First-principles data

- the reaction Mo(NH3)(Cp)* → Mo(NH2)(Cp)* + H* on Mo/N-terminated β-Mo2N(001): rev-vdW-DF2 (remark: this method puts whole depositions too far uphill) reaction energy E_rxn, non-interacting separate adsorbates -1.39 eV
- reaction Ru(acac)* + O* → Ru(CH3C(O)CHC(CH2)O)* + OH* on Ru(10-15), acac: acetylacetonate: rev-vdW-DF2 (remark: this method puts whole depositions too far uphill) reaction energy E_rxn, non-interacting separate adsorbates -0.32 eV
- dissociation step *CH2OH → *CH2 + *OH on the (0001) facet of Ti5Si3 terminated by both Si and Ti: optB88-vdW//rev-vdW-DF2 (remark: not checked against measurements; the program warned about an electronic state; its magnetic state may differ from rev-vdW-DF2's) reaction energy E_rxn, non-interacting separate adsorbates -2.10 eV
- cleavage of adsorbed SiBrCl3 into adsorbed SiCl3 and one Br adatom on the Si-terminated (021) face of TiSi2 in the C49 structure (lattice constants ordered a < c < b): optB88-vdW//rev-vdW-DF2 (remark: not checked against measurements) reaction energy E_rxn, non-interacting separate adsorbates -1.27 eV
- Mo(110) (clean surface), reaction Et2S → C2H5S* + C2H5* (Et2S = diethyl sulfide), 1.12 nm² supercell: rev-vdW-DF2//r2SCAN+rVV10 (remark: not checked against measurements) E(adsorbed products) − E(separated reactants) -3.29 eV
- Pt(111) (clean surface), reaction HfCp2Me2 → Hf(C5H5)Me2* + C5H5* (HfCp2Me2 = bis(cyclopentadienyl)dimethylhafnium), 1.07 nm² supercell: RPBE//r2SCAN+rVV10 (remark: not checked against measurements; its electronic state is in doubt) E(adsorbed products) − E(separated reactants) 0.48 eV
- CH3C(CH2)C(CH2)CH2(ads) → CH3C(CH)C(CH2)CH2(ads) + H(ads) on Al-terminated RuAl(100): rev-vdW-DF2 (remark: not checked against measurements) reaction energy E_rxn, non-interacting separate adsorbates 0.57 eV
- elementary step C2H5* + O* → CH3CH* + OH* on Rh(111): r2SCAN+rVV10//rev-vdW-DF2 (remark: not checked against measurements; the slab's lower magnetic state isn't used) reaction energy E_rxn, non-interacting separate adsorbates -0.18 eV